Relaxed structures from a DFT study of interstitial Ti at the perfect screw dislocation in Si (Fd-3m)

They can include metastable forms and reference structures, such as a clean host or a free molecule. Learned potentials proposed many of the starting structures, and made any amorphous part.

The defect in the dipole's cell (Si576Ti, net moment 2 μB), relaxed in r2SCAN:
577
Lattice="20.3435 -18.8596 1.9249 19.8426 18.8596 -1.9245 0 0 15.3992" pbc="T T T"
Si 28.89 9.818 -0.953
Si 13.285 8.966 -0.688
Si 26.659 9.067 -0.736
Si 13.28 6.61 -0.625
Si 15.507 9.768 -0.557
Si 24.412 13.007 -0.575
Si 17.766 5.876 -0.463
Si 24.442 5.922 -0.533
Si 19.985 6.681 -0.451
Si 19.975 9.037 -0.495
Si 22.197 9.842 -0.536
Si 15.508 12.125 -0.527
Si 22.189 12.201 -0.485
Si 17.724 12.93 -0.446
Si 17.796 3.522 -0.321
Si 17.704 15.285 -0.312
Si 19.913 16.102 -0.291
Si 13.573 -0.451 0.049
Si 15.739 0.365 -0.028
Si 39.06 0.387 0.002
Si 19.846 18.454 -0.048
Si 5.593 0.441 0.081
Si 28.784 0.536 0.29
Si 24.641 -3.51 0.393
Si 13.504 -2.81 0.359
Si 5.484 2.785 0.359
Si 34.524 3.474 0.393
Si 26.863 -2.704 0.537
Si 32.306 2.652 0.517
Si 11.318 -3.699 0.644
Si 7.717 3.507 0.608
Si 11.305 -6.018 0.72
Si 7.71 5.882 0.703
Si 29.147 -6.679 0.839
Si 30.014 6.679 0.855
Si 30.02 9.037 0.926
Si 9.053 -6.683 1.045
Si 9.926 9.013 0.971
Si 9.925 6.649 1.05
Si 31.37 -5.933 1.185
Si 27.755 3.681 1.24
Si 27.766 6.002 1.17
Si 12.161 9.756 1.198
Si 25.548 9.846 1.236
Si 31.372 -3.572 1.292
Si 14.411 5.844 1.346
Si 25.545 12.212 1.299
Si 6.76 -2.664 1.379
Si 12.206 2.678 1.35
Si 16.635 6.643 1.438
Si 23.328 6.703 1.404
Si 16.628 9 1.387
Si 23.32 9.061 1.371
Si 18.849 9.803 1.43
Si 14.386 12.9 1.387
Si 4.541 -3.489 1.501
Si 33.592 -2.81 1.526
Si 25.571 2.792 1.529
Si 14.427 3.486 1.493
Si 21.108 5.901 1.481
Si 18.839 12.158 1.474
Si 21.056 12.965 1.464
Si 10.286 -0.548 1.603
Si 18.921 2.736 1.638
Si 21.134 3.545 1.615
Si 21.024 15.319 1.608
Si 33.515 -0.464 1.796
Si 25.507 0.434 1.846
Si 23.341 -0.382 1.919
Si 2.193 0.415 1.906
Si 12.406 0.354 1.883
Si 18.995 0.386 1.908
Si 35.725 0.359 1.908
Si 16.787 -0.43 1.956
Si 6.672 -0.34 2.028
Si 19.156 -16.122 2.181
Si 21.367 -15.306 2.202
Si 21.275 -3.541 2.205
Si 16.832 -2.783 2.186
Si 23.484 -2.725 2.25
Si 21.346 -12.951 2.333
Si 19.087 -6.7 2.337
Si 21.305 -5.895 2.347
Si 14.619 -3.586 2.29
Si 35.658 2.703 2.266
Si 4.359 3.574 2.285
Si 16.881 -12.218 2.376
Si 23.565 -12.149 2.408
Si 16.874 -9.86 2.425
Si 23.564 -9.791 2.439
Si 19.095 -9.057 2.381
Si 14.631 -5.941 2.421
Si 14.657 -13.022 2.468
Si 25.789 -6.631 2.51
Si 10.153 -2.771 2.512
Si 12.413 -9.085 2.626
Si 25.784 -8.986 2.576
Si 12.416 -6.737 2.632
Si 28.038 -3.5 2.578
Si 31.161 3.487 2.561
Si 28.025 -5.867 2.699
Si 8.812 2.866 2.655
Si 31.154 5.852 2.701
Si 28.804 0.56 2.796
Si 8.708 0.561 2.931
Si 28.892 9.835 2.903
Si 7.934 -5.865 3.036
Si 11.059 5.847 3.043
Si 32.512 -6.753 3.117
Si 28.916 2.866 3.078
Si 26.664 9.074 3.142
Si 7.944 -3.496 3.154
Si 30.255 -2.807 3.215
Si 11.061 3.481 3.183
Si 13.285 6.63 3.232
Si 26.665 6.717 3.154
Si 13.28 8.992 3.168
Si 24.444 5.929 3.328
Si 15.506 9.775 3.297
Si 22.195 9.834 3.311
Si 15.5 12.131 3.327
Si 24.41 12.995 3.264
Si 34.718 -3.608 3.438
Si 17.76 5.868 3.386
Si 19.981 6.674 3.396
Si 19.973 9.03 3.353
Si 22.188 12.192 3.362
Si 17.718 12.935 3.407
Si 3.391 -2.721 3.485
Si 15.568 2.699 3.474
Si 17.785 3.512 3.525
Si 24.465 3.574 3.457
Si 17.684 15.289 3.545
Si 36.925 -2.791 3.553
Si 22.254 2.766 3.563
Si 19.897 16.104 3.568
Si 26.777 -0.337 3.72
Si 3.237 -0.38 3.822
Si 36.883 -0.437 3.785
Si 15.609 0.357 3.83
Si 22.308 0.417 3.838
Si 32.526 0.366 3.821
Si 39.086 0.384 3.837
Si 19.83 18.454 3.833
Si 13.383 -0.458 3.931
Si 20.114 -0.401 3.862
Si 5.402 0.436 3.9
Si 30.421 -0.581 4.027
Si 22.492 -16.095 4.101
Si 18.031 -15.344 4.14
Si 17.952 -3.568 4.125
Si 20.164 -2.753 4.102
Si 24.63 -3.49 4.233
Si 13.49 -2.802 4.208
Si 5.469 2.794 4.21
Si 18.007 -12.987 4.279
Si 24.686 -12.932 4.335
Si 20.227 -12.18 4.268
Si 20.22 -9.822 4.308
Si 22.442 -9.018 4.349
Si 15.755 -6.724 4.333
Si 22.436 -6.659 4.296
Si 17.973 -5.922 4.256
Si 26.845 -2.665 4.348
Si 34.523 3.492 4.251
Si 13.54 -12.237 4.439
Si 15.757 -9.08 4.366
Si 24.658 -5.851 4.389
Si 32.305 2.684 4.395
Si 26.909 -12.151 4.506
Si 13.539 -9.884 4.504
Si 26.909 -9.796 4.517
Si 11.257 -3.522 4.458
Si 7.655 3.683 4.494
Si 11.265 -5.896 4.556
Si 7.668 6.002 4.568
Si 29.145 -6.686 4.688
Si 30.023 6.66 4.691
Si 29.139 -9.045 4.764
Si 9.927 9.022 4.819
Si 30.02 9.022 4.766
Si 9.049 -6.663 4.903
Si 9.921 6.664 4.895
Si 31.393 -6.015 5.023
Si 27.809 5.89 5.031
Si 31.405 -3.692 5.121
Si 27.824 3.517 5.119
Si 12.156 9.77 5.07
Si 25.534 9.868 5.089
Si 6.771 -2.696 5.199
Si 12.216 2.648 5.228
Si 14.412 5.83 5.194
Si 16.629 8.998 5.237
Si 23.316 9.063 5.223
Si 25.532 12.222 5.154
Si 14.381 12.907 5.248
Si 4.55 -3.507 5.338
Si 14.436 3.468 5.347
Si 21.101 5.904 5.331
Si 16.634 6.639 5.289
Si 23.319 6.706 5.256
Si 18.852 9.802 5.279
Si 18.845 12.159 5.32
Si 21.065 12.968 5.311
Si 33.599 -2.831 5.362
Si 25.596 2.786 5.384
Si 8.689 0.531 5.452
Si 18.913 2.736 5.484
Si 21.125 3.55 5.462
Si 21.037 15.325 5.45
Si 33.675 -0.48 5.648
Si 6.569 -0.372 5.733
Si 18.976 0.385 5.731
Si 25.722 0.445 5.682
Si 16.784 -0.433 5.758
Si 23.487 -0.371 5.768
Si 2.194 0.412 5.808
Si 35.829 0.363 5.762
Si 12.302 0.324 5.877
Si 19.163 -16.126 6.027
Si 21.375 -15.315 6.049
Si 16.826 -2.783 6.025
Si 14.615 -3.592 6.134
Si 21.29 -3.528 6.06
Si 23.507 -2.714 6.109
Si 35.673 2.704 6.108
Si 4.355 3.572 6.141
Si 21.352 -12.958 6.182
Si 16.883 -12.209 6.228
Si 19.099 -9.049 6.233
Si 19.093 -6.692 6.191
Si 21.313 -5.885 6.198
Si 14.662 -13.01 6.328
Si 23.572 -12.154 6.258
Si 16.878 -9.852 6.277
Si 23.565 -9.797 6.288
Si 14.631 -5.945 6.261
Si 12.408 -9.083 6.446
Si 25.792 -9.014 6.419
Si 12.408 -6.727 6.433
Si 25.784 -6.65 6.353
Si 27.982 -3.488 6.385
Si 8.821 2.754 6.361
Si 31.146 3.507 6.43
Si 28.007 -5.858 6.534
Si 10.163 -2.881 6.505
Si 30.379 -0.529 6.536
Si 31.141 5.873 6.562
Si 28.891 9.818 6.745
Si 10.267 -0.576 6.781
Si 7.917 -5.86 6.895
Si 30.209 -2.846 6.945
Si 11.043 5.844 6.885
Si 32.504 -6.733 6.997
Si 7.915 -3.495 7.033
Si 11.03 3.476 7.005
Si 26.66 6.717 6.962
Si 13.285 8.965 7.01
Si 26.66 9.068 6.968
Si 28.95 2.767 7.052
Si 13.28 6.608 7.074
Si 15.505 9.772 7.146
Si 24.413 13.007 7.125
Si 17.767 5.875 7.238
Si 24.444 5.923 7.169
Si 19.985 6.68 7.249
Si 19.976 9.037 7.206
Si 22.198 9.842 7.164
Si 15.504 12.131 7.176
Si 22.191 12.2 7.215
Si 34.686 -3.601 7.296
Si 3.413 -2.723 7.324
Si 15.585 2.705 7.333
Si 24.46 3.568 7.3
Si 17.724 12.93 7.253
Si 36.902 -2.791 7.418
Si 22.247 2.765 7.402
Si 17.795 3.521 7.379
Si 17.697 15.285 7.386
Si 19.909 16.102 7.407
Si 32.428 0.418 7.467
Si 22.301 0.413 7.637
Si 13.572 -0.452 7.748
Si 3.37 -0.379 7.681
Si 20.091 -0.403 7.685
Si 26.738 -0.364 7.73
Si 36.865 -0.442 7.674
Si 15.738 0.363 7.671
Si 39.056 0.384 7.71
Si 19.847 18.454 7.654
Si 5.595 0.441 7.781
Si 20.156 -2.753 7.947
Si 28.884 0.549 7.931
Si 22.485 -16.094 7.963
Si 18.04 -15.339 7.985
Si 17.944 -3.562 7.971
Si 18.011 -12.984 8.126
Si 20.23 -12.179 8.114
Si 22.436 -6.662 8.145
Si 17.967 -5.918 8.105
Si 24.641 -3.503 8.091
Si 13.504 -2.81 8.059
Si 5.484 2.785 8.059
Si 34.534 3.494 8.089
Si 24.687 -12.932 8.194
Si 20.222 -9.823 8.156
Si 15.754 -9.076 8.217
Si 22.443 -9.019 8.197
Si 15.747 -6.719 8.184
Si 24.659 -5.862 8.237
Si 26.863 -2.7 8.236
Si 32.315 2.694 8.225
Si 13.53 -12.217 8.291
Si 11.318 -3.7 8.344
Si 7.717 3.508 8.307
Si 26.903 -12.132 8.403
Si 13.526 -9.856 8.351
Si 26.905 -9.781 8.394
Si 11.306 -6.018 8.419
Si 7.71 5.883 8.402
Si 29.127 -6.672 8.53
Si 29.142 -9.038 8.614
Si 30.015 6.68 8.552
Si 30.02 9.037 8.625
Si 9.054 -6.684 8.744
Si 9.925 6.652 8.748
Si 9.924 9.017 8.668
Si 31.351 -5.934 8.882
Si 27.77 3.662 8.934
Si 27.772 5.987 8.873
Si 12.16 9.761 8.889
Si 25.548 9.847 8.939
Si 31.318 -3.562 9.01
Si 12.206 2.678 9.049
Si 14.412 5.843 9.044
Si 25.546 12.212 9
Si 6.761 -2.664 9.078
Si 16.634 6.644 9.137
Si 23.328 6.704 9.105
Si 16.628 9.001 9.086
Si 23.321 9.062 9.072
Si 18.849 9.804 9.13
Si 14.379 12.929 9.081
Si 4.544 -3.489 9.199
Si 33.556 -2.787 9.218
Si 25.579 2.788 9.229
Si 14.427 3.485 9.191
Si 21.108 5.901 9.181
Si 18.841 12.159 9.172
Si 21.058 12.965 9.162
Ti 30.909 -0.91 9.276
Si 10.286 -0.548 9.303
Si 18.921 2.735 9.337
Si 21.133 3.545 9.314
Si 21.027 15.319 9.303
Si 33.498 -0.42 9.467
Si 23.36 -0.382 9.615
Si 2.195 0.415 9.606
Si 12.406 0.354 9.582
Si 18.994 0.385 9.603
Si 25.534 0.429 9.551
Si 35.722 0.382 9.607
Si 16.786 -0.43 9.654
Si 6.675 -0.339 9.728
Si 19.151 -16.123 9.883
Si 21.363 -15.309 9.903
Si 21.277 -3.539 9.905
Si 16.833 -2.783 9.885
Si 21.343 -12.954 10.033
Si 19.089 -6.698 10.037
Si 21.307 -5.893 10.047
Si 14.62 -3.587 9.99
Si 23.487 -2.725 9.951
Si 35.644 2.723 9.974
Si 4.358 3.573 9.985
Si 16.884 -12.212 10.075
Si 23.562 -12.153 10.107
Si 16.876 -9.855 10.125
Si 23.56 -9.796 10.139
Si 19.098 -9.054 10.081
Si 14.632 -5.941 10.12
Si 14.66 -13.007 10.17
Si 25.776 -6.64 10.208
Si 10.153 -2.772 10.211
Si 12.413 -9.086 10.325
Si 25.779 -8.993 10.275
Si 12.416 -6.738 10.331
Si 28.002 -3.527 10.273
Si 31.157 3.496 10.261
Si 28.011 -5.887 10.403
Si 8.813 2.867 10.354
Si 31.146 5.858 10.404
Si 28.821 0.479 10.578
Si 8.71 0.561 10.631
Si 28.892 9.833 10.603
Si 7.934 -5.866 10.735
Si 11.06 5.849 10.742
Si 32.512 -6.744 10.812
Si 28.925 2.811 10.765
Si 26.665 9.069 10.842
Si 7.945 -3.497 10.854
Si 11.062 3.483 10.882
Si 13.285 6.632 10.927
Si 26.666 6.709 10.853
Si 13.28 8.994 10.862
Si 30.177 -2.844 11.009
Si 24.444 5.927 11.027
Si 15.504 9.786 10.991
Si 22.195 9.835 11.011
Si 15.499 12.146 11.02
Si 24.41 12.996 10.964
Si 34.701 -3.569 11.141
Si 17.76 5.867 11.085
Si 19.98 6.674 11.095
Si 19.973 9.031 11.053
Si 22.188 12.193 11.061
Si 17.72 12.94 11.103
Si 36.921 -2.783 11.247
Si 3.394 -2.72 11.181
Si 15.567 2.698 11.174
Si 17.784 3.511 11.223
Si 24.463 3.572 11.151
Si 17.693 15.296 11.237
Si 22.252 2.765 11.259
Si 19.905 16.107 11.26
Si 26.771 -0.374 11.439
Si 3.24 -0.38 11.52
Si 36.873 -0.433 11.489
Si 15.609 0.356 11.529
Si 22.304 0.415 11.526
Si 32.447 0.404 11.534
Si 39.08 0.388 11.532
Si 19.831 18.457 11.527
Si 13.383 -0.458 11.63
Si 20.111 -0.403 11.555
Si 5.405 0.436 11.598
Si 22.491 -16.095 11.801
Si 18.027 -15.343 11.843
Si 17.952 -3.568 11.825
Si 20.164 -2.755 11.802
Si 24.624 -3.501 11.938
Si 13.49 -2.802 11.908
Si 5.471 2.794 11.91
Si 18.003 -12.986 11.98
Si 24.685 -12.933 12.035
Si 20.224 -12.182 11.969
Si 20.217 -9.824 12.009
Si 22.439 -9.022 12.05
Si 15.754 -6.724 12.033
Si 22.433 -6.664 11.998
Si 17.973 -5.923 11.956
Si 30.348 -0.57 11.96
Si 34.505 3.492 11.963
Si 13.535 -12.236 12.141
Si 15.756 -9.081 12.066
Si 24.654 -5.861 12.093
Si 26.845 -2.694 12.068
Si 32.272 2.71 12.116
Si 26.909 -12.153 12.206
Si 13.536 -9.884 12.205
Si 26.909 -9.798 12.217
Si 11.257 -3.524 12.158
Si 7.656 3.683 12.194
Si 11.265 -5.898 12.256
Si 7.669 6.002 12.268
Si 29.145 -6.691 12.392
Si 30.017 6.658 12.395
Si 29.14 -9.049 12.465
Si 9.93 9.022 12.521
Si 30.017 9.02 12.469
Si 9.049 -6.664 12.603
Si 9.922 6.664 12.595
Si 31.398 -6.028 12.721
Si 27.808 5.87 12.726
Si 31.433 -3.709 12.837
Si 27.819 3.488 12.809
Si 12.162 9.768 12.764
Si 25.533 9.868 12.786
Si 6.771 -2.696 12.898
Si 12.216 2.649 12.927
Si 14.411 5.833 12.893
Si 16.627 9.001 12.931
Si 23.315 9.063 12.922
Si 25.532 12.223 12.853
Si 14.386 12.913 12.945
Si 4.55 -3.506 13.037
Si 14.436 3.47 13.046
Si 21.1 5.904 13.029
Si 16.633 6.641 12.985
Si 23.318 6.706 12.955
Si 18.851 9.804 12.977
Si 18.845 12.161 13.018
Si 21.064 12.969 13.01
Si 33.607 -2.806 13.082
Si 25.586 2.775 13.076
Si 21.038 15.326 13.148
Si 8.69 0.531 13.152
Si 18.912 2.736 13.182
Si 21.123 3.549 13.16
Si 6.57 -0.372 13.432
Si 33.642 -0.448 13.352
Si 18.975 0.384 13.428
Si 25.686 0.43 13.371
Si 16.784 -0.433 13.456
Si 23.461 -0.379 13.462
Si 2.195 0.414 13.503
Si 35.813 0.365 13.459
Si 12.303 0.324 13.576
Si 19.162 -16.123 13.728
Si 21.375 -15.315 13.748
Si 16.824 -2.784 13.725
Si 14.614 -3.593 13.834
Si 21.286 -3.533 13.762
Si 23.501 -2.721 13.812
Si 35.67 2.704 13.81
Si 4.356 3.573 13.84
Si 21.351 -12.959 13.882
Si 16.878 -12.211 13.929
Si 19.096 -9.051 13.934
Si 19.09 -6.695 13.891
Si 21.31 -5.889 13.9
Si 14.654 -13.01 14.03
Si 23.571 -12.157 13.958
Si 16.875 -9.854 13.978
Si 23.563 -9.801 13.988
Si 14.63 -5.947 13.961
Si 12.405 -9.085 14.148
Si 25.79 -9.021 14.12
Si 12.406 -6.728 14.133
Si 25.783 -6.659 14.055
Si 28.006 -3.516 14.106
Si 8.821 2.754 14.061
Si 28.009 -5.879 14.246
Si 10.162 -2.881 14.205
Si 31.116 3.501 14.15
Si 31.133 5.866 14.266
Si 10.268 -0.576 14.481
Si 30.402 -0.615 14.465
Si 7.917 -5.861 14.594
Si 11.043 5.844 14.585
Si 32.511 -6.74 14.701
Si 7.914 -3.496 14.733
Si 30.253 -2.92 14.672
Si 11.03 3.476 14.705
Si 26.658 6.715 14.653
Si 28.914 2.753 14.767
Si 34.72 -3.592 15.002
Si 3.413 -2.722 15.023
Si 15.584 2.706 15.033
Si 24.457 3.566 14.995
Si 36.927 -2.786 15.112
Si 22.244 2.764 15.1
Si 32.429 0.329 15.267
Si 22.289 0.411 15.336
Si 3.369 -0.378 15.378
Si 20.083 -0.404 15.385
Si 26.669 -0.38 15.411
Si 36.871 -0.436 15.37
Si 20.151 -2.754 15.648
Si 22.487 -16.093 15.662
Si 18.038 -15.338 15.686
Si 17.941 -3.564 15.671
Si 18.01 -12.984 15.826
Si 20.229 -12.18 15.814
Si 22.435 -6.665 15.847
Si 17.964 -5.92 15.805
Si 24.688 -12.932 15.894
Si 20.221 -9.825 15.856
Si 15.75 -9.079 15.917
Si 22.442 -9.022 15.897
Si 15.745 -6.722 15.884
Si 24.658 -5.867 15.939
Si 13.523 -12.223 15.994
Si 26.904 -12.133 16.104
Si 13.522 -9.86 16.052
Si 26.907 -9.783 16.095
Si 29.144 -9.041 16.317
